Simulation summary

We ran DFT (r2SCAN) on Nb7Pd4Pt12Au4 in C2/m and found that its density ρ is 16.26 g cm⁻³, its E_hull (compound itself excluded from the hull) is 16 meV per atom and its electronic density of states at the Fermi level N(E_F) is 0.41 per eV per atom.
We ran DFT (r2SCAN) on La2Pd3Ga5 in Ibam and found that its density ρ is 8.04 g cm⁻³, its E_hull (compound itself excluded from the hull) is -12 meV per atom, its cohesive energy is 4.29 eV per atom and its electronic density of states at the Fermi level N(E_F) is 0.55 per eV per atom.
We ran DFT (r2SCAN) on tetragonal LaAgAl₃ in I4mm and found that its density ρ is 5.16 g cm⁻³, its E_hull (compound itself excluded from the hull) is -29 meV per atom, its cohesive energy is 3.98 eV per atom and its electronic density of states at the Fermi level N(E_F) is 0.26 per eV per atom.
We ran DFT (r2SCAN) on orthorhombic KNb₃O₈ in Cmmm and found that its density ρ is 3.38 g cm⁻³, its E_hull (compound itself excluded from the hull) is 98 meV per atom and its cohesive energy is 6.33 eV per atom.
When rhombohedral PtIn₁₆Sn₁₅O₅₆ in R-3m is calculated with DFT (r2SCAN), the density ρ is 7.33 g cm⁻³, the E_hull (compound itself excluded from the hull) is 93 meV per atom and the cohesive energy is 4.60 eV per atom.
We ran r2SCAN+rVV10 on orthorhombic MgGa₂Se₄ in Pnnm and found that its density ρ is 4.54 g cm⁻³, its E_hull (compound itself excluded from the hull) is 52 meV per atom and its cohesive energy is 3.53 eV per atom.
When triclinic CrV₂O₄ in P1 is calculated with DFT (r2SCAN), the density ρ is 5.05 g cm⁻³, the E_hull (compound itself excluded from the hull) is 101 meV per atom, the cohesive energy is 5.83 eV per atom and the electronic density of states at the Fermi level N(E_F) is 0.18 per eV per atom.
When monoclinic CuSi₂O₅ in C2/m is calculated with r2SCAN+U+rVV10, the density ρ is 2.88 g cm⁻³ and the E_hull (compound itself excluded from the hull) is 67 meV per atom.
When hexagonal Mg₂InAsTe₂ in P6₃mc is calculated with r2SCAN+rVV10, the density ρ is 4.34 g cm⁻³, the E_hull (compound itself excluded from the hull) is 30 meV per atom and the cohesive energy is 3.17 eV per atom.
When rhombohedral Fr₃SbTe₃ in R3m is calculated with r2SCAN+D4, the density ρ is 5.66 g cm⁻³.
When monoclinic ZnBe₂Se₃ in Cc is calculated with DFT (r2SCAN), the density ρ is 4.69 g cm⁻³, the E_hull (compound itself excluded from the hull) is 14 meV per atom and the cohesive energy is 3.67 eV per atom.
We ran r2SCAN+rVV10 on triclinic Sr₁₆Ge₃As₂Te₇ in P1 and found that its density ρ is 4.75 g cm⁻³, its E_hull (compound itself excluded from the hull) is 27 meV per atom and its cohesive energy is 3.84 eV per atom.
When triclinic NaTi₇V₇O₂₄(SO₄) in P1 is calculated with r2SCAN+U, the density ρ is 3.67 g cm⁻³ and the E_hull (compound itself excluded from the hull) is 109 meV per atom.
We ran r2SCAN+U on tetragonal FeTaO₄ in I4₁md and found that its density ρ is 7.47 g cm⁻³ and its E_hull (compound itself excluded from the hull) is 18 meV per atom.
When monoclinic W₉TeO₃₀ in P2₁/m (no spin) is calculated with hybrid DFT (HSE06), the density ρ is 6.85 g cm⁻³.
We ran DFT (r2SCAN) on hexagonal Y₂AlC in P6₃/mmc and found that its density ρ is 4.07 g cm⁻³, its E_hull (compound itself excluded from the hull) is 209 meV per atom, its cohesive energy is 5.19 eV per atom and its electronic density of states at the Fermi level N(E_F) is 0.63 per eV per atom.
We ran DFT (r2SCAN) on ThN2 in C2/m and found that its density ρ is 9.23 g cm⁻³, its E_hull (compound itself excluded from the hull) is 42 meV per atom and its cohesive energy is 6.57 eV per atom.
When rhombohedral Mg₄PoSe₃ in R-3m is calculated with DFT (r2SCAN), the density ρ is 5.02 g cm⁻³, the E_hull (compound itself excluded from the hull) is 73 meV per atom and the cohesive energy is 3.30 eV per atom.
We ran DFT (r2SCAN) on hexagonal Fe₂Pd in P6₃/mmc and found that its density ρ is 9.27 g cm⁻³, its E_hull (compound itself excluded from the hull) is 93 meV per atom, its cohesive energy is 4.46 eV per atom and its electronic density of states at the Fermi level N(E_F) is 0.56 per eV per atom.
When monoclinic Hf₃TiN in C2/m is calculated with DFT (r2SCAN), the density ρ is 11.26 g cm⁻³, the E_hull (compound itself excluded from the hull) is 90 meV per atom, the cohesive energy is 6.49 eV per atom and the electronic density of states at the Fermi level N(E_F) is 0.96 per eV per atom.
When trigonal BiIr₂O₆ in P-31m is calculated with DFT (r2SCAN), the density ρ is 9.91 g cm⁻³, the E_hull (compound itself excluded from the hull) is 66 meV per atom and the cohesive energy is 4.68 eV per atom.
We ran DFT (r2SCAN) on monoclinic ZrNbGa₄ in C2/m and found that its density ρ is 7.60 g cm⁻³, its E_hull (compound itself excluded from the hull) is 29 meV per atom, its cohesive energy is 4.39 eV per atom and its electronic density of states at the Fermi level N(E_F) is 0.24 per eV per atom.
We ran DFT (r2SCAN) on orthorhombic Cu₃WAsSe₃ in Pma2 and found that its density ρ is 6.50 g cm⁻³, its E_hull (compound itself excluded from the hull) is 2 meV per atom and its cohesive energy is 4.05 eV per atom.
We ran DFT (r2SCAN) on orthorhombic CeB in Cmcm and found that its density ρ is 6.20 g cm⁻³, its E_hull (compound itself excluded from the hull) is 52 meV per atom, its cohesive energy is 5.45 eV per atom and its electronic density of states at the Fermi level N(E_F) is 1.28 per eV per atom.